Calculated properties

Al4Sb3As [#215], substitutional Ba on the Al site, alloy with an ordered atomic arrangement by G0W0 from r²SCAN + r²SCAN+rVV10 relaxation energies (remark: not converged with the cell's size; spin-orbit coupling matters here, and is left out; not checked against measurements) -> (+1/0) thermodynamic transition level above the valence band edge 0.22 eV
zinc-blende GaAs [#216], complex of substitutional Si on the Ga site and a missing As atom, lowest formation energy configuration for each q by HSE06 (remark: the pair may not be bound) -> (+2/0) thermodynamic transition level above the valence band edge 0.57 eV, pressure coefficient of the energy separation from the VBM up to the (+2/0) level -69 meV/GPa, pressure coefficient of EC − ε(+2/0) 186 meV/GPa
corundum-type Ga2O3, substitutional Be on the Ga site by G0W0 from r²SCAN + r²SCAN relaxation energies (remark: may be too deep; the host's gap may be too narrow; the carriers probably lie mostly on the host's atoms; not converged with the cell's size; not checked against measurements) -> (+2/+1) thermodynamic transition level above the valence band edge 0.57 eV, (+1/-1) thermodynamic transition level above the valence band edge 1.30 eV
diamond-cubic Ge [Fd-3m], Li on Ge's site by r²SCAN with HSE06 band edges (remark: an unsure finite-size correction; spin-orbit coupling matters here, and is left out; a charge may not be stable; this method missed its lab check) -> (-1/-2) thermodynamic transition level above the valence band edge 0.34 eV, (-1/-2) thermodynamic transition level below the conduction band edge 0.42 eV, (-2/-3) thermodynamic transition level above the valence band edge 0.56 eV, (-2/-3) thermodynamic transition level below the conduction band edge 0.20 eV
Al7BN8 [#8], Ta interstitial defect, alloy with an ordered atomic arrangement by DD-RSH-CAM (remark: a lower state may be missing; spin-orbit coupling matters here, and is left out; less sure for a partly filled d or f shell; the carriers may be the host's own; a charge may not be stable; this method missed its lab check) -> (-1/-2) thermodynamic transition level above the valence band edge 5.54 eV, (-1/-2) thermodynamic transition level below the conduction band edge 0.35 eV
m-HfO2, complex of a missing Hf atom and a missing O atom, O site, CN = 3 (Hf), d_avg = 2.08 Å, M = 1 μB (q = -1), 0 μB (q = -2) by r2SCAN (remark: one charge is never the lowest (negative U); this method missed its lab check) -> (-1/-2) thermodynamic transition level above the valence band edge 0.74 eV, (-1/-2) thermodynamic transition level below the conduction band edge 3.84 eV
tetragonal PbTiO3, substitutional Li on the Pb site by r²SCAN with HSE06 band edges + a hydrogenic model with r²SCAN's band mass (remark: the host's gap is unsure; this method missed its lab check) -> (0/-1) thermodynamic transition level above the valence band edge 0.01 eV, (0/-1) thermodynamic transition level below the conduction band edge 3.05 eV
cristobalite-like GeSe2 [#122], substitutional Re on the Ge site by r²SCAN+rVV10 with HSE06 band edges (remark: spin-orbit coupling matters here, and is left out; less sure for a partly filled d or f shell) -> (+1/0) thermodynamic transition level above the valence band edge 0.88 eV, (+1/0) thermodynamic transition level below the conduction band edge 1.50 eV
single Be impurity in porous organosilicate glass (SiCOH) with methyl groups numbering two-thirds of the Si atoms, mean over the most stable site of each cell by PBEsol on r²SCAN geometries (remark: not checked against measurements; the glass is a bond-switching model) -> (+2/0) thermodynamic transition level above the valence band edge 2.22 eV
monoclinic ZrO2 [P21/c], Sr on Zr's site next to a vacancy of O, in its lowest form at each charge by r2SCAN (remark: not checked against measurements) -> (-1/-2) thermodynamic transition level above the valence band edge 4.10 eV, pressure coefficient of the energy separation from the VBM up to the (-1/-2) level 11 meV/GPa, pressure coefficient of EC − ε(-1/-2) -11 meV/GPa
α-Al2O3 [R-3c], Li on Al's site, net spin 1 μB at charge +1 and 0 μB at charge 0 by DD-r²SCAN -> (+1/0) thermodynamic transition level above the valence band edge 1.85 eV, (+1/0) thermodynamic transition level below the conduction band edge 8.30 eV
InAl3As4 [#215], substitutional Ge on the As site, alloy with an ordered atomic arrangement by G0W0 from r²SCAN + r²SCAN relaxation energies (remark: not converged with the cell's size; not checked against measurements) -> (0/-1) thermodynamic transition level above the valence band edge 0.50 eV
zinc-blende GeSi [#216], substitutional Ca on the Ge site by r²SCAN with HSE06 band edges (remark: not converged with the cell's size; a charge may not be stable) -> (+1/0) thermodynamic transition level above the valence band edge 0.21 eV, (+1/0) thermodynamic transition level below the conduction band edge 0.88 eV, (0/-1) thermodynamic transition level above the valence band edge 0.40 eV, (0/-1) thermodynamic transition level below the conduction band edge 0.69 eV
cubic Y2O3 [Ia-3], Bi on Y's site, on the Y site with 6 O neighbours at a mean 2.28 Å, net spin 0 μB at charge -2 and 1 μB at charge -3, in a metastable form at charge -3 by HISS (remark: one charge is never the lowest (negative U); the host itself traps this carrier about as well; this method missed its lab check) -> (-2/-3) thermodynamic transition level above the valence band edge 6.38 eV, (-2/-3) thermodynamic transition level below the conduction band edge 0.04 eV
Re interstitial inside the layer of free-standing monolayer 2H-MoS2 by dielectric-dependent range-separated hybrid r²SCAN (remark: the same atoms are lower as another defect; such values missed their lab check) -> (+1/0) thermodynamic transition level above the valence band edge 1.17 eV, (+1/0) thermodynamic transition level below the conduction band edge 1.58 eV, defect level ε(+1/0) with respect to the vacuum level -5.49 eV, (0/-1) thermodynamic transition level above the valence band edge 2.23 eV, (0/-1) thermodynamic transition level below the conduction band edge 0.52 eV, defect level ε(0/-1) with respect to the vacuum level -4.43 eV
ferroelectric LiNbO3, substitutional Gd on the Nb site by G0W0 from r²SCAN + r²SCAN relaxation energies (remark: the host's gap is unsure; the carriers probably lie mostly on the host's atoms; not converged with the cell's size; not checked against measurements; 4f levels left out) -> (+4/+2) thermodynamic transition level above the valence band edge 1.13 eV, (+2/-2) thermodynamic transition level above the valence band edge 1.35 eV